Simulation summary

PBE0-D3(BJ)//ωB97X-D3(BJ) run on gaseous Ru(EtCp), name: (ethylcyclopentadienyl)ruthenium finished: electronic energy of the quartet relative to the doublet = 0.32 eV
DFT-HSE06 run on Hf₀.₅Zr₀.₅O₂ with the monoclinic P21/c structure, Yb acceptors on 18.8% of the cation sublattice, O-site vacancies (4.69%) providing charge compensation, stress-free, one quasi-random Hf13Zr13Yb6O61 cell (remark: not checked against measurements; the monoclinic phase is strongly distorted) finished: shortest edge of the pseudocubic cell = 5.193 Å, middle edge of the pseudocubic cell = 5.197 Å, longest edge of the pseudocubic cell = 5.336 Å
DFT (LDA) run on zinc blende AlN with Be on 2.08% of the cation sites and O on 2.08% of the anion sites, stress-free, one quasi-random Al47BeN47O cell (remark: not checked against measurements) finished: energy relative to the wurtzite phase = 44.8 meV per formula unit
transition-state theory on HSE06-D3(BJ)//r2SCAN+rVV10 with a ωB97M-V cluster correction run on amorphous SiO₂ slab carrying 4.1 F atoms per nm² of surface, etch step (*O)2SiF2 + FNO(g) → (*O)SiF3 + *ONO (FNO breaking the Si-O back bond), at the Si that starts bonded to F at 1.56, F at 1.58, O at 1.60 and O at 1.61 Å, whose 1.61 Å bond breaks, 1.45 nm² cell (remark: r2SCAN+rVV10 missed its lab check on barriers; a lower path may exist; one patch of a glass that a learned potential made; one site of one small amorphous model; the surface is metastable, as it has a lower form) finished: log10 of the rate of crossing the barrier in s⁻¹ (from the gas at 1 Torr, per free site, 25 °C) = -2.8, log10 of the rate of crossing the barrier in s⁻¹ (from the gas at 1 Torr, per free site, 250 °C) = -1.1, log10 of the rate of crossing the barrier in s⁻¹ (from the gas at 1 Torr, per free site, 600 °C) = 0.0, log10 of the rate constant of crossing the barrier in s⁻¹ (from the adsorbed state, 25 °C) = 3.8, log10 of the rate constant of crossing the barrier in s⁻¹ (from the adsorbed state, 250 °C) = 6.8, log10 of the rate constant of crossing the barrier in s⁻¹ (from the adsorbed state, 600 °C) = 8.5
transition-state theory on optB88-vdW//r2SCAN+rVV10 run on clean Ru(0001), pentakis(dimethylamido)tantalum adsorbed on a full inhibitor layer of bis(dimethylamino)dimethylsilane (bound by SiMe2(NMe2)2 → SiC6H17N2* + ½ H2; 1.9 per nm²), less one molecule per cell,, 1.57 nm² cell, gas at 10 Pa (remark: not checked against measurements; with estimated vibrations) finished: log10 of the equilibrium fractional coverage by the intact molecule, ignoring reactions (250 °C) = -3.1
HSE06 on r2SCAN geometries run on amorphous indium-gallium oxide (1:5 In:Ga), O atom (bonded to 2 In and 2 Ga; 3.51 Å from the defect) at interstitial H (charge -1; as H on metal; nearest metals Ga at 1.7 Å, In at 2.0 Å, Ga at 3.1 Å, Ga at 3.2 Å and Ga at 3.2 Å) (remark: such values missed their lab check; a learned potential made the glass; usually not the lowest form at this charge; includes a lasting rearrangement of the glass; the sign means little, as η is near 1) finished: quadrupole coupling C_Q of ¹⁷O = 2.64 MHz
HSE06 on r2SCAN geometries run on amorphous gallium-zinc oxide (1:2 Ga:Zn), O atom (bonded to 2 Ga and 2 Zn; to 2 Ga and 1 Zn without the defect; 2.70 Å from the defect) at interstitial H (charge -1; as H on metal; nearest metals Zn at 1.6 Å, Zn at 1.8 Å, Ga at 2.8 Å, Ga at 2.9 Å and Ga at 3.1 Å) (remark: such values missed their lab check; a learned potential made the glass; usually not the lowest form at this charge) finished: quadrupole coupling C_Q of ¹⁷O = 4.25 MHz
r2SCAN+rVV10 run on clean Mo(110), full inhibitor layer of octylphosphonic acid (bound by OctPO3H2 → PC8H18O3* + ½ H2), 1.54 nm² cell, 5.9 molecules per nm² finished: mean length of the O-Mo bonds to the surface = 2.26 Å, mean Bader charge of a molecule's largest adsorbed fragment = -0.73 e, change in the cell's dipole moment from the uninhibited surface (positive if its positive end points outward) = 1.84 e Å
r2SCAN on HSE06 geometries run on monoclinic HfO₂ [P2₁/c], (V_{O}–V_{Hf}) defect complex, charge -1, spin 1/2, on the O site with 3 Hf at a mean 2.08 Å, about C1 symmetry, nucleus: O with 3 Hf at 2.04 to 2.11 Å, 2.55 Å from the atom with the most spin (remark: this charge is never the stable one; in a test radical the isotropic part was over 25% off the all-electron value) finished: isotropic ¹⁷O hyperfine coupling a = -4.01 MHz, axial ¹⁷O hyperfine coupling b (A∥ = a + 2b) = -4.07 MHz
optB88-vdW//rev-vdW-DF2 run on CH₃CH₂I adsorbed on the W (110) facet (remark: the same calculation in rev-vdW-DF2 missed its lab check on binding energies) finished: harmonic free energy of adsorption at 10 Pa (200 °C) = -0.12 eV, harmonic free energy of adsorption at 10 Pa (300 °C) = 0.12 eV, harmonic free energy of adsorption at 10 Pa (400 °C) = 0.36 eV
DFT-r2SCAN run on interstitially incorporated N₂ molecule in amorphous indium-gallium oxide (In:Ga molar ratio of 2:1), at a site beside a void where it rests at charge 0 as an N2 molecule, with N bonded to no metal, and N bonded to no metal, Fermi level at the conduction band minimum, against N2 gas (remark: a learned potential made the glass; not checked against measurements; without dispersion; one site in one model) finished: formation energy (charge 0) = 0.90 eV
HSE06 on r2SCAN geometries run on amorphous mixed oxide of indium, gallium and zinc in the atomic proportions 1:1:2, Ga atom (bonded to 4 O; 3.69 Å from the defect) at an O vacancy (charge 0; the missing O was bonded to 2 Ga and 1 Zn; nearest metals Ga at 1.5 Å, Ga at 1.8 Å, Ga at 3.2 Å, Zn at 3.3 Å and Zn at 3.4 Å) (remark: such values missed their lab check; a learned potential made the glass; includes a lasting rearrangement of the glass) finished: quadrupole coupling C_Q of ⁷¹Ga = 12.6 MHz
ωB97X-D3(BJ) run on gaseous GaCl2(NMe2)⁻, doublet, anion of: dichloro(dimethylamido)gallium finished: Ga-Cl distance (center to ligand) = 2.277 Å, Ga-N distance = 1.905 Å, Cl-Ga-Cl angle = 109 degrees, Cl-Ga-N angle = 105 degrees
B2GP-PLYP-D3(BJ)//ωB97X-D3(BJ) run on gas-phase reaction e + SiH₂Br → SiH₂ + Br⁺ + 2e (remark: not checked against measurements) finished: thermochemical threshold energy at 0 K = 14.72 eV
r2SCAN ΔSCF on r2SCAN+rVV10 geometries run on bare TiN(100) surface, Si atom (in C3H9Si; bonded to 3 C, and to N of the surface) of the adsorbed product of the step SiMe3Cl → SiMe3* + Cl*, coverage 0.86 per nm² (remark: not checked against measurements; the product may have lower forms) finished: core-level Si 2p3/2 binding-energy shift (relative to Si bonded to 3 C and Cl in gaseous SiMe3Cl, after adding the adsorbate-free surface's work function) = -2.59 eV, initial-state part of the Si 2p3/2 shift (relative to Si bonded to 3 C and Cl in gaseous SiMe3Cl, after adding the adsorbate-free surface's work function) = -0.46 eV, final-state (screening) part of the Si 2p3/2 shift (relative to Si bonded to 3 C and Cl in gaseous SiMe3Cl, after adding the adsorbate-free surface's work function) = -2.13 eV
r2SCAN+rVV10 run on one Mg atom on free-standing nanoporous graphene with a H-terminated one-ring pore (6 C atoms removed, 6 rim atoms each bonded to one H), at the transition state for passing through finished: distance from the sheet's mid-plane = 0.11 Å, Bader charge of Mg = 1.54 e, Hirshfeld moment of Mg = 0.04 μB, net spin moment = 0 μB, shortest Mg-C distance = 2.07 Å, deformation energy of the sheet = 3.00 eV
CCSD(T)//ωB97X-D3(BJ) run on electron-attachment-induced dissociation of gaseous WI into W⁻ and a neutral iodine atom (remark: not checked against measurements; includes a large, rough spin-orbit shift) finished: thermochemical threshold energy at 0 K = 1.72 eV
transition-state theory on r2SCAN-D4//PBE0-D3(BJ) run on gas-phase reaction InH2(NEtMe) → InH2(NHMe) + C2H4 (remark: not checked against measurements) finished: log10 of the high-pressure rate constant in s⁻¹ (200 °C) = -14.9, log10 of the high-pressure rate constant in s⁻¹ (300 °C) = -9.9, log10 of the high-pressure rate constant in s⁻¹ (400 °C) = -6.4
r2SCAN+rVV10 run on shorted metal-ferroelectric-metal structure of Pca2_1 Hf₀.₅Zr₀.₅O₂(001) with Ti-terminated TiN(111) as top and bottom electrodes, 8 cation planes thick, ordered alloy, rock-salt TiN strained to fit the film, abrupt single-domain model, polarization counted from cubic fluorite, with 1/6 O removed for each outermost cation at its top interface, polarized away from the top interface, planes counted from the interface that the polarization points away from (remark: not checked against measurements; the film became distorted at an interface) finished: density of states at the Fermi level in cation plane 7 = 0.066 per eV per cation, density of states at the Fermi level in cation plane 8 = 0.34 per eV per cation
ωB97X-D3(BJ) run on gaseous LaHCl2⁺, doublet, cation of: dichlorohydridolanthanum finished: La-H distance = 2.939 Å, La-Cl distance (center to ligand) = 2.488 Å, Cl-La-Cl angle = 109 degrees, smallest Cl-La-H angle = 88 degrees, largest Cl-La-H angle = 94 degrees
r2SCAN+rVV10 run on β-Si3N4(0001) with 6.0 NH2 and 6.0 NH per nm², loss peak (mostly the twist of NH2 bonded to two Si) in the infrared difference spectrum (after less before, reacting groups only, field normal to the surface, 20 cm-1 line width) of the step N-MoF5* + N2H4 → N-MoF4(NHNH2)* + HF (earlier: MoF6 binds at N-H and loses F as HF; one surface proton had also moved), 1.5 nm² cell (remark: such values missed their lab check in r2SCAN+rVV10; the product may have lower forms) finished: harmonic wavenumber = 1152 cm-1
TASK on r2SCAN geometries run on InAs (F-43m) with S on 1.56% of the As sites (2.8×10²⁰ cm⁻³), periodic array of neutral dopants, at the undoped r2SCAN+rVV10 lattice, no spin-orbit coupling (remark: not checked against measurements; the sampled k-points may miss some valleys) finished: Fermi level above the conduction band edge (undoped host with as many electrons in jellium) = 1.133 eV
r2SCAN+rVV10 run on otherwise clean GaAs(001) with the β2(2×4) reconstruction, reaction C2H5* → H* + C2H4(g) (β-hydride elimination; the group's β H atom goes to a surface As atom that is bonded to its site) at a threefold atom at the trench's edge and the dimer atom that it bears (Ga-C2H5 and bare As), 2.55 nm² cell (remark: not checked against measurements) finished: reaction energy (to the separated products) = 1.64 eV, reaction energy (to the adsorbed products, before desorption) = 1.07 eV, desorption energy of the gaseous product = 0.57 eV
DFT-r2SCAN run on MoN [Pnma] finished: bulk modulus (uniform strain with no internal relaxation) = 370 GPa
ωB97M-V/C-PCM//B3LYP-D4 run on the aqueous cleavage of the Zr-N bond of Zr(OH)3-NH2 (a cluster model of the oxidised surface of a nitride of Zr) by HF with H3O⁺, 3 further explicit waters, etchant at 1 mol/L, its parts already together, a path on which the metal first binds the new group (remark: this method missed its lab check; the metal has fewer neighbors than in many solids, so may react far more easily than its film; the metal may hold too few waters; ωB97M-V's barriers on metals are below measured ones) finished: Gibbs energy barrier at 25 °C (largest rise from the reactants or any minimum reached first) = 52.7 kJ/mol, log10 of the Eyring rate per bond in s⁻¹ (25 °C, 1 mol/L of preassociated etchant) = 3.6
transition-state theory on ωB97M-V//PBE0-D3(BJ) with Lindemann falloff run on gas-phase reaction Zr(N(CH3)2)4 → ZrH(N(CH3)2)3 + CH3NCH2 (remark: this method missed its lab check on main-group rates; the saddle lies below the separated products) finished: log10 of the rate constant in s⁻¹ (300 °C, in 100 Pa of N2) = -2.7
DFT-PBEsol run on copper on the Al sublattice at the Σ3 (111)[11̄0] symmetric tilt grain boundary in NiAl with the CsCl structure, 1.76 solute atoms per nm² (remark: not checked against measurements; the solute's site lies off the boundary plane) finished: segregation energy from the same sort of site in bulk NiAl (negative if bound) (most stable site) = 0.00 eV
RPBE on r2SCAN+rVV10 geometries run on Mo (single atom) / free-standing pristine 1L 1H-MoS₂ (remark: the same calculation in r2SCAN+rVV10 missed its lab check; the saddle is unconfirmed) finished: energy relative to the free atom (at the transition state for passing through) = 1.51 eV
DFT-PBEsol run on Ru-site Cu at the commensurate RuAl(110)/TiN(111) heterointerface, Ti-terminated on the TiN side, one solute atom per 1.64 nm², matched at 13:21 surface cells, rotated by 11.3°, TiN strained by 1.7% and -1.2% (remark: not checked against measurements; an idealized interface, with no sites tried inside the TiN) finished: segregation energy from a substitutional site in bulk RuAl (negative if bound) (most stable site) = -0.01 eV
RPBE run on fluorite-type CoSi₂ [Fm3̄m] (remark: not checked against measurements) finished: electron-phonon coupling constant λ = 0.412, transport electron-phonon coupling constant λ_tr = 0.395, logarithmic average phonon energy ω_log = 24.6 meV
DFT-r2SCAN run on ZnGaInO₄ [P2/m], (Sn_{Ga}–Al_{Ga}) defect complex, Ga and Zn ordered in rows, charge +1, atom: Al with 5 O at 1.80 to 2.09 Å, part of the defect finished: Bader charge of Al (ground state) = 2.50 e
HSE06 (relaxed in HSE06) run on interstitial O₂ molecule in 2:1:3 amorphous In-Ga-Zn oxide (ratio In:Ga:Zn), at a site beside a void where it rests at charge 0 as a triplet O2 molecule, with O bonded to Zn at 2.29 Å, and O bonded to In at 2.55 Å, Fermi level at the conduction band minimum, against O2 gas (remark: a learned potential made the glass; not checked against measurements, and a related check on crystals missed; without dispersion; one site in one model; includes a lasting rearrangement of the glass) finished: formation energy (charge -2) = 0.31 eV